Q: What does HSE06-D3(BJ)//r²SCAN+rVV10 give for the reaction Cl* + H* → HCl(g) (recombinative desorption) at the two atoms of one dimer (Si-Cl and Si-H) on otherwise pristine Si(001)-2×1 surface except for one P atom located just underneath the site (in-plane supercell area 2.36 nm²) (remark: r2SCAN+rVV10 missed its lab check on barriers; its electronic state is in doubt; no saddle was found)?
A: The activation barrier is 2.96 eV.

Task: estimate the RPBE//r²SCAN+rVV10 result for the reaction Ru(C6H6)(chd) → C12H13Ru* + H* (by C-H scission; Ru(C6H6)(chd) = (benzene)(1,3-cyclohexadiene)ruthenium) on clean W(110) (in-plane cell area 1.13 nm²) (remark: r2SCAN+rVV10 missed its lab check on barriers; crowded by its periodic images; the adsorbed molecule has a nearly broken bond).
Answer: activation barrier (from the adsorbed state) 1.02 eV

Task: estimate the r²SCAN+rVV10 result for the reaction BuSH → SBu* + H* (by S-H scission; BuSH = butanethiol) on clean Pt(111) (in-plane cell area 1.07 nm²) (remark: this method missed its lab check on barriers; its electronic state is in doubt).
Answer: activation barrier (from the adsorbed state) 0.20 eV and transition-state energy (relative to the separated reactants) -1.79 eV

Q: What does PBE0-D3(BJ) on r²SCAN+rVV10 geometries give for the reaction P-O + NH3 → P-NH2 + H-O of one molecule with one P-O bond in BPSG oxide with atomic ratios B/Si = 3/14 and P/Si = 2/14 (simulation cell Si<sub>28</sub>B<sub>6</sub>P<sub>4</sub>O<sub>75</sub>) (single typical site, bond length 1.58 Å, target P coordination: 4 O, leaving O coordination: 1 B and 1 P, angle to the bond at O: 140°) (remark: barely checked against measurements; the glass is a bond-switching model; other bonds change too; probably about 0.2 eV too low, to judge by coupled cluster on molecules; includes the molecule's move from another atom, where it may react more easily)?
A: The activation barrier (from the molecule's lowest state beside the bond) is 2.50 eV.

Q: What does rev-vdW-DF2//r²SCAN+rVV10 give for the ligand transfer F* + Al(CH3)3 → CH3* + AlF(CH3)2, which hands CH3 to a top Y atom (originally bonded to 8 F) on (010) facet of YF<sub>3</sub> (1.66 nm² slab cell) (remark: r2SCAN+rVV10 missed its lab check on barriers; a higher saddle may lie on the way; a lower path may exist; the saddle may be that of another motion)?
A: The activation barrier (from the adsorbed state) is 1.06 eV, the transition-state energy (relative to the separated reactants) is 0.12 eV, the reverse barrier (from the adsorbed products) is 0.92 eV and the overall barrier (largest rise from any state to a later one, desorption included) is 1.70 eV.

Q: What does r²SCAN+rVV10 give for the reaction Ru(dmpd)* + H2 → RuH(dmpd)* + H* (with that H on an atom that held the fragment) on amorphous SiO2 with 4.1 OH per nm², carrying the product of O-H* + Ru(dmpd)2 → O-Ru(dmpd)* + Hdmpd (1.45 nm² cell) (remark: not checked against measurements; one patch of a glass that a learned potential made; the precursor's own reaction is doubtful; the slab has a lower form)?
A: The activation barrier (from the adsorbed state) is 0.74 eV, the transition-state energy (relative to the separated reactants) is 0.13 eV and the reaction energy (from the separated reactants to the adsorbed products) is -0.13 eV.

Task: estimate the rev-vdW-DF2//r²SCAN+rVV10 result for the reaction PH2(tBu) → PH(tBu)* + H* (PH2(tBu) = (tert-butyl)phosphine) on amorphous HfO2 with 6.7 OH per nm² (1.19 nm² cell) (remark: r2SCAN+rVV10 missed its lab check on barriers; from a constrained structure, not a true saddle; one patch of a glass that a learned potential made).
Answer: activation barrier (from the adsorbed state) 1.92 eV and transition-state energy (relative to the separated reactants) 1.04 eV

Task: estimate the RPBE//r²SCAN+rVV10 result for the reaction AsH3(g) → AsH2* + H* (dissociative adsorption; AsH2 goes to the Ga atom and H to the As atom) at two bonded surface atoms (bare Ga and bare As) on clean GaAs(110) surface (in-plane supercell area 1.35 nm²) (remark: r2SCAN+rVV10 missed its lab check on barriers).
Answer: activation barrier (from the adsorbed state) 1.17 eV, transition-state energy (relative to the separated reactants) 1.14 eV and reverse barrier 1.23 eV

Q: What does r²SCAN+rVV10 give for the reaction 2 As (top layer) → As2(g) + a dimer vacancy (desorption of a group V dimer) at the two atoms of one dimer (bare As and bare As) on clean InAs(001) beta2(2x4) (topmost dimer, cell area 2.96 nm²) (remark: not checked against measurements; for the first to leave a perfect terrace; no saddle was found)?
A: The activation barrier is 2.94 eV.

Task: estimate the HSE06-D3(BJ)//r²SCAN+rVV10 result for the reaction BCl3 → BCl2* + Cl* (opening one of the surface's Si-Si bonds) on Cl-passivated Si(100)-2×1 with each dimer atom bonded to one Cl (in-plane cell area 1.18 nm²) (remark: r2SCAN+rVV10 missed its lab check on barriers).
Answer: activation barrier (from the adsorbed state) 3.01 eV and transition-state energy (relative to the separated reactants) 2.72 eV

Task: estimate the rev-vdW-DF2//r²SCAN+rVV10 result for the reaction Ru(dmpd)2 → C14H21Ru* + H* (by C-H scission; Ru(dmpd)2 = bis(2,4-dimethylpentadienyl)ruthenium) on amorphous WO3 with 4.1 OH per nm² (a model of tungsten's native oxide) (1.46 nm² cell) (remark: r2SCAN+rVV10 missed its lab check on barriers; a higher saddle may lie on the way; an unconfirmed saddle; one patch of a glass that a learned potential made).
Answer: activation barrier (from the adsorbed state) 1.94 eV and transition-state energy (relative to the separated reactants) 0.91 eV

Task: estimate the rev-vdW-DF2//r²SCAN+rVV10 result for the etch step *GaCl + *N + HF(g) + H2O(g) → *GaCl-F + *N-H + H2O(g) (HF splitting its H-F bond over GaCl and N, with H2O as the proton's relay) on GaN(0001), with three Cl for every four top Ga atoms (initial N site coordination: 4 Ga at 1.93/1.94/1.95/1.98 Å, A<sub>cell</sub> = 1.05 nm²) (remark: not checked against measurements; a higher saddle may lie on the way; other bonds change too; the polar slab has an unscreened field; the saddle covers only a later part of the step).
Answer: activation barrier (from the adsorbed state) 1.94 eV, transition-state energy (relative to the separated reactants) 0.96 eV and overall barrier (largest rise from any state to a later one, desorption included) 1.94 eV

Task: estimate the r²SCAN+rVV10 result for the reaction PH3(g) + H* → PH2* + H2(g) (exchange with a surface group; the two bonds swap partners) at a surface Si atom on fully strained Si<sub>0.75</sub>Ge<sub>0.25</sub>(001)-(2×1) on the Si lattice, H-covered, in-plane strain −1.0% (in-plane supercell area 2.36 nm²) (remark: not checked against measurements; one random arrangement of the alloy).
Answer: activation barrier (from the adsorbed state) 2.09 eV, transition-state energy (relative to the separated reactants) 1.89 eV, reverse barrier (from the adsorbed products) 2.19 eV and overall barrier (largest rise from any state to a later one, desorption included) 2.09 eV

Q: What does ωB97M-V//r²SCAN+rVV10 give for the reaction SiMe2(nOct)(NMe2) → SiMe2(nOct)* + NMe2* (SiMe2(nOct)(NMe2) = (dimethylamino)dimethyl(octyl)silane) on amorphous Al<sub>2</sub>O<sub>3</sub> with 7.2 OH per 100 Å² of surface (in-plane cell area 2.22 nm²) (remark: r2SCAN+rVV10 missed its lab check on barriers; a lower path may exist; crowded by its periodic images; one patch of a glass that a learned potential made; the slab has a lower form)?
A: The activation barrier (from the adsorbed state) is 2.39 eV.

Q: What does HSE06-D3(BJ)//r²SCAN+rVV10 give for the reaction H* + H* → H2(g) (recombinative desorption) at two bonded surface atoms (Al-H and N-H) on otherwise clean AlN(11-20) surface (in-plane supercell area 1.07 nm²) (remark: r2SCAN+rVV10 missed its lab check on barriers)?
A: The activation barrier is 1.57 eV and the reverse barrier (from the adsorbed products) is 0.85 eV.

Task: estimate the ωB97M-V//r²SCAN+rVV10 result for the reaction O-H* + AlMe2Cl → O-AlMeCl* + CH4 (first ligand exchange) on hydroxylated monoclinic ZrO<sub>2</sub>(001) with 7.5×10¹⁴ cm⁻² bridging OH groups (in-plane supercell area 1.07 nm²) (remark: r2SCAN+rVV10 missed its lab check on barriers).
Answer: activation barrier (from the adsorbed state) 0.90 eV, transition-state energy (relative to the separated reactants) -1.37 eV and reverse barrier (from the adsorbed products) 1.08 eV

Q: What does RPBE//r²SCAN+rVV10 give for the etch step (*N)2(*NH)Si(OH) + HF(g) + HF(g) → (*N)2SiF(OH)···*NH2 + HF(g) (HF adding across the Si-N back bond (to *NH), with a second HF as the proton's relay) on β-Si<sub>3</sub>N<sub>4</sub>(0001) surface with 6.0 OH groups and 6.0 NH groups per nm² (A<sub>cell</sub> = 1.50 nm²) (remark: r2SCAN+rVV10 missed its lab check on barriers; a higher saddle may lie on the way; the surface is metastable, as it has a lower form)?
A: The activation barrier (from the adsorbed state) is 1.04 eV, the transition-state energy (relative to the separated reactants) is 0.56 eV, the reverse barrier (from an intermediate) is 0.89 eV and the overall barrier (largest rise from any state to a later one, desorption included) is 1.40 eV.

Q: What does rev-vdW-DF2//r²SCAN+rVV10 give for the reaction AsH3(g) + H* → AsH2* + H2(g) (exchange with a surface group; the two bonds swap partners) at a surface Ge atom on H-covered Ge(111) (1.25 nm² cell) (remark: not checked against measurements)?
A: The activation barrier (from the adsorbed state) is 1.53 eV, the transition-state energy (relative to the separated reactants) is 1.40 eV, the reverse barrier (from the adsorbed products) is 2.01 eV and the overall barrier (largest rise from any state to a later one, desorption included) is 1.53 eV.

Task: estimate the optB88-vdW//r²SCAN+rVV10 result for the reaction triazole → C2H2N3* + H* (by C-H scission; triazole = 1,2,4-triazole) on clean Ru(0001) (in-plane cell area 1.01 nm²) (remark: r2SCAN+rVV10 missed its lab check on barriers).
Answer: activation barrier (from the adsorbed state) 0.15 eV and transition-state energy (relative to the separated reactants) -1.02 eV

Task: estimate the r²SCAN+rVV10 result for the reaction PH3(g) + H* → PH2* + H2(g) (exchange with a surface group; the two bonds swap partners) at a surface Sn atom next to Ge on Ge(001) surface with a 2×1 surface unit cell and H termination (in-plane supercell area 2.56 nm²) (remark: not checked against measurements).
Answer: activation barrier (from the adsorbed state) 1.66 eV, transition-state energy (relative to the separated reactants) 1.47 eV, reverse barrier (from the adsorbed products) 1.95 eV and overall barrier (largest rise from any state to a later one, desorption included) 1.66 eV

Q: What does rev-vdW-DF2//r²SCAN+rVV10 give for the reaction [C5H4N]* + MoCl5 → Cl* + [C5H4N]MoCl4* at a full inhibitor layer of pyridine (bound by pyridine → C5H4N* + ½ H2; 4.5 per nm²) on bare TiN(100) (1.78 nm² cell) (remark: not checked against measurements; a structure isn't fully relaxed; from a constrained structure, not a true saddle; its electronic state is in doubt; the adsorbed precursor is ionized, so this holds only at about one per cell)?
A: The activation barrier (from the adsorbed state) is 3.89 eV.

Task: estimate the RPBE//r²SCAN+rVV10 result for the reaction WF6 → WF5* + F* (dissociative adsorption) on clean Mo(110) (in-plane supercell area 1.12 nm²) (remark: r2SCAN+rVV10 missed its lab check on barriers; a barrierless path may exist; a higher saddle may lie on the way; other bonds change too; the saddle covers only a later part of the step).
Answer: activation barrier (from the start of the path) -0.01 eV, transition-state energy (relative to the separated reactants) -0.60 eV and reverse barrier 1.19 eV

Task: estimate the HSE06-D3(BJ)//r²SCAN+rVV10 result for the reaction O-H* + Si3H8 → O-SiH(SiH3)2* + H2 on amorphous Si<sub>2</sub>N<sub>2</sub>O (1.7 NH<sub>2</sub>/nm², 3.4 OH/nm², 3.4 NH/nm²) (in-plane cell area 1.18 nm²) (remark: r2SCAN+rVV10 missed its lab check on barriers; its edge-sharing tetrahedra may be unusually reactive; one patch of a glass that a learned potential made; the slab has a lower form).
Answer: activation barrier (from the adsorbed state) 1.47 eV and transition-state energy (relative to the separated reactants) 0.74 eV

Task: estimate the r²SCAN+rVV10 result for the reaction O-AlMe2* + H2O → O-AlMe(OH)* + CH4 (co-reactant's ligand exchange; following O-H* + AlMe3 → O-AlMe2* + CH4; the grafted Al is bonded to one O and one OH of the surface) on amorphous InGaZnO4 with 6.9 OH per nm² (1.16 nm² cell) (remark: this method missed its lab check on barriers; one patch of a glass that a learned potential made; other bonds change too; the barrier may be largely the molecule's release from another site).
Answer: activation barrier (from the adsorbed state) 0.81 eV, transition-state energy (relative to the separated reactants) -0.12 eV and reverse barrier (from the adsorbed products) 0.96 eV

Q: What does ωB97M-V//r²SCAN+rVV10 give for the reaction GeH4(g) + H* → GeH3* + H2(g) (exchange with a surface group; the molecule's Ge atom gives one of its own H atoms to the leaving group, and takes the surface's) at a surface Si atom on H-passivated Si(001)-(2×1) with one C atom immediately below the reaction site (in-plane supercell area 2.36 nm²) (remark: not checked against measurements)?
A: The activation barrier (from the adsorbed state) is 2.27 eV, the transition-state energy (relative to the separated reactants) is 1.98 eV, the reverse barrier (from the adsorbed products) is 2.26 eV and the overall barrier (largest rise from any state to a later one, desorption included) is 2.27 eV.

Task: estimate the r²SCAN+rVV10 result for the ligand transfer F* + SiCl2(CH3)2 → Cl* + SiFCl(CH3)2, which hands Cl to a top Sn atom (originally bonded to 6 F) on (001) facet of SnF<sub>4</sub> (1.65 nm² slab cell) (remark: this method missed its lab check on barriers; a higher saddle may lie on the way).
Answer: activation barrier (from the adsorbed state) 0.74 eV, transition-state energy (relative to the separated reactants) 0.33 eV, reverse barrier (from the adsorbed products) 1.58 eV and overall barrier (largest rise from any state to a later one, desorption included) 0.74 eV

Q: What does RPBE//r²SCAN+rVV10 give for the reaction H(g) + CH3* → CH2* + H2(g) (abstraction by a radical) at a surface C atom on otherwise H-covered diamond(001)-2×1 (a neighbouring C bears H, 1.01 nm² cell) (remark: r2SCAN+rVV10 missed its lab check on barriers)?
A: The activation barrier (from the adsorbed state) is 0.18 eV, the transition-state energy (relative to the separated reactants) is 0.26 eV, the reverse barrier (from the adsorbed products) is 0.60 eV and the overall barrier (largest rise from any state to a later one, desorption included) is 0.26 eV.

Task: estimate the rev-vdW-DF2//r²SCAN+rVV10 result for the reaction Hhfac → hfac* + H* (by O-H scission; Hhfac = hexafluoroacetylacetone (enol)) on clean Cu(111) (in-plane cell area 0.88 nm²) (remark: r2SCAN+rVV10 missed its lab check on barriers).
Answer: activation barrier (from the adsorbed state) 0.52 eV and transition-state energy (relative to the separated reactants) 0.40 eV

Q: What does HSE06-D3(BJ)//r²SCAN+rVV10 give for the reaction Sc (adatom) + Ga (top layer) → Sc (top layer) + Ga (adatom) (an adatom's exchange into the top layer) on clean GaN(11-20) surface (in-plane supercell area 1.14 nm²) (remark: not checked against measurements)?
A: The activation barrier (from an intermediate) is 0.16 eV and the reverse barrier is 2.03 eV.

Task: estimate the r²SCAN+rVV10 result for the reaction Si-N + CH3OH → Si-OCH3 + H-N of one molecule with one Si-N bond in Si<sub>44</sub>N<sub>62</sub>H<sub>26</sub> supercell representing amorphous SiN:H with 20 at% H (reaction at one typical 1.76 Å bond, where the attacked Si has 4 N ligands and the departing N binds 1 H and 2 Si at 103° and 121° to that bond) (remark: barely checked against measurements; the glass is a bond-switching model; other bonds change too; probably about 0.2 eV too low, to judge by coupled cluster on molecules; includes the molecule's move from another atom, where it may react more easily; the attacked bond doesn't fully break).
Answer: activation barrier (from the molecule's lowest state beside the bond) 1.74 eV

Task: estimate the r²SCAN+rVV10 result for the reaction Si-O + NH3 → Si-NH2 + H-O of one molecule with one Si-O bond in amorphous SiOC (9 at.% C, no H, modeled as Si<sub>42</sub>C<sub>10</sub>O<sub>64</sub>) (one site chosen for a low-lying TS, d(Si–O) = 1.67 Å, ∠Si–O–Si = 158°, 4 O on the attacked Si, 2 Si on the leaving O) (remark: barely checked against measurements; the glass is a bond-switching model; other bonds change too; probably about 0.2 eV too low, to judge by coupled cluster on molecules; includes the molecule's move from another atom, where it may react more easily).
Answer: activation barrier (from the molecule's lowest state beside the bond) 0.74 eV

Q: What does r²SCAN+rVV10 give for the reaction PH3(g) → PH2* + H* (dissociative adsorption) at two neighbouring rebonded atoms at a step's foot (bare Ge and bare Ge) on otherwise H-covered Si(001)-(2×1) with SB steps (rebonded) (in-plane supercell area 4.73 nm²) (remark: this method missed its lab check on barriers)?
A: The activation barrier (from the adsorbed state) is 0.21 eV, the transition-state energy (relative to the separated reactants) is -0.73 eV and the reverse barrier is 1.26 eV.